Calculated properties

HSE06 with spin–orbit coupling gives electrons in AgSn2(PO4)3 (R-3c) a Seebeck coefficient (1e+18 cm⁻³ doping, 900 K) of -523 μV/K, a Seebeck coefficient (1e+19 cm⁻³ doping, 900 K) of -327 μV/K and a Seebeck coefficient (1e+20 cm⁻³ doping, 900 K) of -147 μV/K.

r2SCAN with spin–orbit coupling predicts that holes in Ba2Mg2As2O (C2/m) has a Seebeck coefficient (1e+18 cm⁻³ doping, 900 K) of 752 μV/K, a Seebeck coefficient (1e+19 cm⁻³ doping, 900 K) of 555 μV/K, a Seebeck coefficient (1e+20 cm⁻³ doping, 900 K) of 358 μV/K and a Seebeck coefficient (1e+21 cm⁻³ doping, 900 K) of 172 μV/K.

r2SCAN with spin–orbit coupling predicts that CB electrons in KV$_{3}$O$_{8}$ (P2$_{1}$/m) has a Seebeck coefficient (1e+18 cm⁻³ doping, 900 K) of -743 μV/K, a Seebeck coefficient (1e+19 cm⁻³ doping, 900 K) of -545 μV/K, a Seebeck coefficient (1e+20 cm⁻³ doping, 900 K) of -346 μV/K and a Seebeck coefficient (1e+21 cm⁻³ doping, 900 K) of -148 μV/K.

r2SCAN with spin–orbit coupling predicts that electrons in Mg2PdO4 (Imma) (remark: The undoped crystal's own electrons and holes change the coefficient by 10 μV/K or more up to 10¹⁸ per cm³ at 900 K, and the second set's often at heavier doping and lower temperature too. Those values hang on the gap, and on giving electrons and holes the same relaxation time. r2SCAN usually makes a gap too narrow. HSE06 gives these bands a gap of 2.47 eV) has a Seebeck coefficient (1e+18 cm⁻³ doping, 900 K) of -574 μV/K, a Seebeck coefficient (1e+19 cm⁻³ doping, 900 K) of -543 μV/K, a Seebeck coefficient (1e+20 cm⁻³ doping, 900 K) of -349 μV/K and a Seebeck coefficient (1e+21 cm⁻³ doping, 900 K) of -168 μV/K.

r2SCAN with spin–orbit coupling gives holes in BaSnS$_{2}$ (P2$_{1}$/c) a Seebeck coefficient (1e+18 cm⁻³ doping, 900 K) of 673 μV/K, a Seebeck coefficient (1e+19 cm⁻³ doping, 900 K) of 475 μV/K, a Seebeck coefficient (1e+20 cm⁻³ doping, 900 K) of 283 μV/K and a Seebeck coefficient (1e+21 cm⁻³ doping, 900 K) of 114 μV/K.

HSE06 with spin–orbit coupling predicts that holes in Ba$_{3}$Sc(CO$_{3}$)F$_{7}$ (Cmcm) (remark: The holes are so heavy that they may hop rather than move in bands, which the calculation assumes) has a Seebeck coefficient (1e+18 cm⁻³ doping, 900 K) of 846 μV/K, a Seebeck coefficient (1e+19 cm⁻³ doping, 900 K) of 648 μV/K, a Seebeck coefficient (1e+20 cm⁻³ doping, 900 K) of 450 μV/K and a Seebeck coefficient (1e+21 cm⁻³ doping, 900 K) of 255 μV/K.

HSE06 with spin–orbit coupling predicts that CB electrons in cubic SrTiO$_{3}$ has a Seebeck coefficient (1e+18 cm⁻³ doping, 900 K) of -746 μV/K, a Seebeck coefficient (1e+19 cm⁻³ doping, 900 K) of -548 μV/K, a Seebeck coefficient (1e+20 cm⁻³ doping, 900 K) of -351 μV/K and a Seebeck coefficient (1e+21 cm⁻³ doping, 900 K) of -166 μV/K.

HSE06 with spin–orbit coupling predicts that holes in α-TaO(PO$_{4}$) has a Seebeck coefficient (1e+18 cm⁻³ doping, 900 K) of 845 μV/K, a Seebeck coefficient (1e+19 cm⁻³ doping, 900 K) of 647 μV/K, a Seebeck coefficient (1e+20 cm⁻³ doping, 900 K) of 448 μV/K and a Seebeck coefficient (1e+21 cm⁻³ doping, 900 K) of 252 μV/K.

r2SCAN with spin–orbit coupling predicts that holes in Zn(HSO$_{4}$)$_{2}$ (P2$_{1}$/c) has a Seebeck coefficient (1e+18 cm⁻³ doping, 900 K) of 804 μV/K, a Seebeck coefficient (1e+19 cm⁻³ doping, 900 K) of 606 μV/K, a Seebeck coefficient (1e+20 cm⁻³ doping, 900 K) of 408 μV/K and a Seebeck coefficient (1e+21 cm⁻³ doping, 900 K) of 216 μV/K.

HSE06 with spin–orbit coupling predicts that holes in BaAg$_{2}$GeSeS$_{3}$ (P1) has a Seebeck coefficient (1e+18 cm⁻³ doping, 900 K) of 536 μV/K, a Seebeck coefficient (1e+19 cm⁻³ doping, 900 K) of 339 μV/K and a Seebeck coefficient (1e+20 cm⁻³ doping, 900 K) of 158 μV/K.

HSE06 with spin–orbit coupling predicts that CB electrons in MgHfO$_{3}$ (R$\bar{3}$) has a Seebeck coefficient (1e+18 cm⁻³ doping, 900 K) of -840 μV/K, a Seebeck coefficient (1e+19 cm⁻³ doping, 900 K) of -642 μV/K, a Seebeck coefficient (1e+20 cm⁻³ doping, 900 K) of -444 μV/K and a Seebeck coefficient (1e+21 cm⁻³ doping, 900 K) of -243 μV/K.

HSE06 with spin–orbit coupling predicts that CB electrons in Bi$_{2}$Sn$_{2}$Se$_{5}$ (P$\bar{3}$m1) has a Seebeck coefficient (1e+18 cm⁻³ doping, 900 K) of 87 μV/K, a Seebeck coefficient (1e+19 cm⁻³ doping, 900 K) of 57 μV/K and a Seebeck coefficient (1e+20 cm⁻³ doping, 900 K) of -106 μV/K.

r2SCAN with spin–orbit coupling predicts that CB electrons in Zn$_{4}$P$_{6}$N$_{12}$Se (I$\bar{4}$3m) has a Seebeck coefficient (1e+18 cm⁻³ doping, 900 K) of -632 μV/K, a Seebeck coefficient (1e+19 cm⁻³ doping, 900 K) of -435 μV/K, a Seebeck coefficient (1e+20 cm⁻³ doping, 900 K) of -249 μV/K and a Seebeck coefficient (1e+21 cm⁻³ doping, 900 K) of -124 μV/K.

r2SCAN with spin–orbit coupling gives p-type transport in Ag₂GeHgO₄ (Fmm2) (remark: The undoped crystal's own electrons and holes change the coefficient by 10 μV/K or more up to 10²¹ per cm³ at 300 K, up to 10²¹ at 600 K and up to 10²¹ at 900 K, and the second set's often at heavier doping and lower temperature too. Those values, of which some even have their sign reversed, hang on the overlap, and on giving electrons and holes the same relaxation time. r2SCAN can close a real gap. HSE06 gives these bands a gap of 0.81 eV) a Seebeck coefficient (1e+18 cm⁻³ doping, 900 K) of -64 μV/K, a Seebeck coefficient (1e+19 cm⁻³ doping, 900 K) of -63 μV/K, a Seebeck coefficient (1e+20 cm⁻³ doping, 900 K) of -58 μV/K and a Seebeck coefficient (1e+21 cm⁻³ doping, 900 K) of 9 μV/K.

r2SCAN with spin–orbit coupling predicts that CB electrons in CsYMo$_{2}$O$_{8}$ (P2/c) has a Seebeck coefficient (1e+18 cm⁻³ doping, 900 K) of -799 μV/K, a Seebeck coefficient (1e+19 cm⁻³ doping, 900 K) of -600 μV/K, a Seebeck coefficient (1e+20 cm⁻³ doping, 900 K) of -402 μV/K and a Seebeck coefficient (1e+21 cm⁻³ doping, 900 K) of -209 μV/K.

HSE06 with spin–orbit coupling predicts that CB electrons in CaV$_{2}$O$_{6}$ (C2/m) (remark: The electrons are so heavy that they may hop rather than move in bands, which the calculation assumes) has a Seebeck coefficient (1e+18 cm⁻³ doping, 900 K) of -895 μV/K, a Seebeck coefficient (1e+19 cm⁻³ doping, 900 K) of -697 μV/K, a Seebeck coefficient (1e+20 cm⁻³ doping, 900 K) of -499 μV/K and a Seebeck coefficient (1e+21 cm⁻³ doping, 900 K) of -299 μV/K.

r2SCAN with spin–orbit coupling gives electrons in Y2O2(O2) (C2/m) a Seebeck coefficient (1e+18 cm⁻³ doping, 900 K) of -813 μV/K, a Seebeck coefficient (1e+19 cm⁻³ doping, 900 K) of -615 μV/K, a Seebeck coefficient (1e+20 cm⁻³ doping, 900 K) of -417 μV/K and a Seebeck coefficient (1e+21 cm⁻³ doping, 900 K) of -226 μV/K.

HSE06 with spin–orbit coupling predicts that holes in P$_{2}$S$_{7}$ (P$\bar{1}$) has a Seebeck coefficient (1e+18 cm⁻³ doping, 900 K) of 744 μV/K, a Seebeck coefficient (1e+19 cm⁻³ doping, 900 K) of 546 μV/K, a Seebeck coefficient (1e+20 cm⁻³ doping, 900 K) of 348 μV/K and a Seebeck coefficient (1e+21 cm⁻³ doping, 900 K) of 159 μV/K.

HSE06 with spin–orbit coupling predicts that electrons in 1T-PtS2 (P-3m1) has a Seebeck coefficient (1e+18 cm⁻³ doping, 900 K) of -756 μV/K, a Seebeck coefficient (1e+19 cm⁻³ doping, 900 K) of -568 μV/K, a Seebeck coefficient (1e+20 cm⁻³ doping, 900 K) of -373 μV/K and a Seebeck coefficient (1e+21 cm⁻³ doping, 900 K) of -194 μV/K.

r2SCAN with spin–orbit coupling predicts that CB electrons in ZnV$_{2}$O$_{6}$ (P$\bar{1}$) has a Seebeck coefficient (1e+18 cm⁻³ doping, 900 K) of -798 μV/K, a Seebeck coefficient (1e+19 cm⁻³ doping, 900 K) of -600 μV/K, a Seebeck coefficient (1e+20 cm⁻³ doping, 900 K) of -402 μV/K and a Seebeck coefficient (1e+21 cm⁻³ doping, 900 K) of -204 μV/K.

r2SCAN with spin–orbit coupling predicts that CB electrons in AgRhSe$_{2}$ (R$\bar{3}$m) (remark: The undoped crystal's own electrons and holes change the coefficient by 10 μV/K or more up to 10¹⁹ per cm³ at 600 K and up to 10²⁰ at 900 K, and the second set's often at heavier doping and lower temperature too. Those values hang on the gap, and on giving electrons and holes the same relaxation time. r2SCAN usually makes a gap too narrow. HSE06 gives these bands a gap of 0.70 eV) has a Seebeck coefficient (1e+18 cm⁻³ doping, 900 K) of -231 μV/K, a Seebeck coefficient (1e+19 cm⁻³ doping, 900 K) of -242 μV/K, a Seebeck coefficient (1e+20 cm⁻³ doping, 900 K) of -224 μV/K and a Seebeck coefficient (1e+21 cm⁻³ doping, 900 K) of -95 μV/K.

r2SCAN with spin–orbit coupling predicts that CB electrons in BaPt$_{2}$P$_{3}$ (P2$_{1}$/c) (remark: The undoped crystal's own electrons and holes change the coefficient by 10 μV/K or more up to 10¹⁸ per cm³ at 300 K, up to 10²⁰ at 600 K and up to 10²⁰ at 900 K, and the second set's often at heavier doping and lower temperature too. Those values, of which some even have their sign reversed, hang on the gap, and on giving electrons and holes the same relaxation time. r2SCAN usually makes a gap too narrow. HSE06 gives these bands a gap of 0.46 eV) has a Seebeck coefficient (1e+18 cm⁻³ doping, 900 K) of 9 μV/K, a Seebeck coefficient (1e+19 cm⁻³ doping, 900 K) of -8 μV/K, a Seebeck coefficient (1e+20 cm⁻³ doping, 900 K) of -140 μV/K and a Seebeck coefficient (1e+21 cm⁻³ doping, 900 K) of -111 μV/K.

HSE06 with spin–orbit coupling gives electrons in CsTaB2O6 (Pmn21) a Seebeck coefficient (1e+18 cm⁻³ doping, 900 K) of -655 μV/K, a Seebeck coefficient (1e+19 cm⁻³ doping, 900 K) of -458 μV/K, a Seebeck coefficient (1e+20 cm⁻³ doping, 900 K) of -268 μV/K and a Seebeck coefficient (1e+21 cm⁻³ doping, 900 K) of -104 μV/K.

HSE06 with spin–orbit coupling gives CB electrons in Rb$_{2}$SnO$_{2}$ (P2$_{1}$2$_{1}$2$_{1}$) a Seebeck coefficient (1e+18 cm⁻³ doping, 900 K) of -728 μV/K, a Seebeck coefficient (1e+19 cm⁻³ doping, 900 K) of -530 μV/K, a Seebeck coefficient (1e+20 cm⁻³ doping, 900 K) of -333 μV/K and a Seebeck coefficient (1e+21 cm⁻³ doping, 900 K) of -140 μV/K.

HSE06 with spin–orbit coupling gives CB electrons in CdZn$_{4}$O$_{5}$ (I$\bar{4}$m2) a Seebeck coefficient (1e+18 cm⁻³ doping, 900 K) of -455 μV/K, a Seebeck coefficient (1e+19 cm⁻³ doping, 900 K) of -262 μV/K and a Seebeck coefficient (1e+20 cm⁻³ doping, 900 K) of -101 μV/K.

r2SCAN with spin–orbit coupling predicts that CB electrons in trigonal Li$_{2}$ZrF$_{6}$ (remark: The electrons are so heavy that they may hop rather than move in bands, which the calculation assumes) has a Seebeck coefficient (1e+18 cm⁻³ doping, 900 K) of -920 μV/K, a Seebeck coefficient (1e+19 cm⁻³ doping, 900 K) of -722 μV/K, a Seebeck coefficient (1e+20 cm⁻³ doping, 900 K) of -524 μV/K and a Seebeck coefficient (1e+21 cm⁻³ doping, 900 K) of -325 μV/K.

HSE06 with spin–orbit coupling predicts that electrons in AgBS2 (R3c) has a Seebeck coefficient (1e+18 cm⁻³ doping, 900 K) of -765 μV/K, a Seebeck coefficient (1e+19 cm⁻³ doping, 900 K) of -566 μV/K, a Seebeck coefficient (1e+20 cm⁻³ doping, 900 K) of -368 μV/K and a Seebeck coefficient (1e+21 cm⁻³ doping, 900 K) of -169 μV/K.

HSE06 with spin–orbit coupling predicts that CB electrons in Sr$_{3}$La$_{4}$O$_{9}$ (Cc) has a Seebeck coefficient (1e+18 cm⁻³ doping, 900 K) of -720 μV/K, a Seebeck coefficient (1e+19 cm⁻³ doping, 900 K) of -522 μV/K, a Seebeck coefficient (1e+20 cm⁻³ doping, 900 K) of -325 μV/K and a Seebeck coefficient (1e+21 cm⁻³ doping, 900 K) of -141 μV/K.

r2SCAN with spin–orbit coupling gives holes in Zn$_{3}$GaB$_{6}$PO$_{12}$ (R3m) a Seebeck coefficient (1e+18 cm⁻³ doping, 900 K) of 826 μV/K, a Seebeck coefficient (1e+19 cm⁻³ doping, 900 K) of 628 μV/K, a Seebeck coefficient (1e+20 cm⁻³ doping, 900 K) of 429 μV/K and a Seebeck coefficient (1e+21 cm⁻³ doping, 900 K) of 227 μV/K.

HSE06 predicts that electrons in DyOF (R-3m) has a Seebeck coefficient (1e+18 cm⁻³ doping, 900 K) of -752 μV/K, a Seebeck coefficient (1e+19 cm⁻³ doping, 900 K) of -554 μV/K, a Seebeck coefficient (1e+20 cm⁻³ doping, 900 K) of -355 μV/K and a Seebeck coefficient (1e+21 cm⁻³ doping, 900 K) of -159 μV/K.

HSE06 with spin–orbit coupling gives holes in Ba$_{3}$HfSn$_{2}$O$_{9}$ (P$\bar{3}$m1) a Seebeck coefficient (1e+18 cm⁻³ doping, 900 K) of 836 μV/K, a Seebeck coefficient (1e+19 cm⁻³ doping, 900 K) of 638 μV/K, a Seebeck coefficient (1e+20 cm⁻³ doping, 900 K) of 440 μV/K and a Seebeck coefficient (1e+21 cm⁻³ doping, 900 K) of 243 μV/K.

HSE06 with spin–orbit coupling gives CB electrons in C$_{4}$H$_{12}$N$_{12}$Na$_{2}$O$_{6}$ (C2/m) (remark: The electrons are so heavy that they may hop rather than move in bands, which the calculation assumes) a Seebeck coefficient (1e+18 cm⁻³ doping, 900 K) of -757 μV/K, a Seebeck coefficient (1e+19 cm⁻³ doping, 900 K) of -559 μV/K, a Seebeck coefficient (1e+20 cm⁻³ doping, 900 K) of -359 μV/K and a Seebeck coefficient (1e+21 cm⁻³ doping, 900 K) of -148 μV/K.